| crystal | symmetry | system | theory | result |
|---|---|---|---|---|
| Mn2 Ni1 Pt9 | P-3m1 | - | PBEsol+DMFT | max. long-lived d moment (PM state) 3.894 μB; max. d-shell μ_inst 4.010 μB |
| Al3 Co2 Ru1 | P4/mmm | - | PBEsol+DMFT | max. long-lived d moment (PM state) 0.116 μB; max. d-shell μ_inst 1.358 μB; quasiparticle mass enhancement 1.297 |
| Co3 N1 Zn1 | Pm-3m | - | PBEsol+DMFT | max. long-lived d moment (PM state) 0.622 μB; max. d-shell μ_inst 1.512 μB; quasiparticle mass enhancement 2.365 |
| Mn1 Ni1 O2 | Cmmm | external pressure of 8 GPa | PBEsol+DMFT | max. long-lived d moment (PM state) 4.774 μB; max. d-shell μ_inst 4.795 μB |
| HfRuI6 | P-31m | - | PBEsol+DMFT | max. long-lived d moment (PM state) 0.035 μB; max. d-shell μ_inst 1.202 μB |
| P2 Ru2 Y1 | I4/mmm | - | PBEsol+DMFT | max. long-lived d moment (PM state) 0.071 μB; max. d-shell μ_inst 1.441 μB; quasiparticle mass enhancement 1.070 |
| Co1 Ge3 Y2 | Cm | - | PBEsol+DMFT | max. long-lived d moment (PM state) 0.139 μB; max. d-shell μ_inst 1.399 μB; quasiparticle mass enhancement 1.133 |
| Ru3 Ta1 Ti2 | P4/mmm | - | PBEsol+DMFT | max. long-lived d moment (PM state) 0.075 μB; max. d-shell μ_inst 1.562 μB; quasiparticle mass enhancement 1.135 |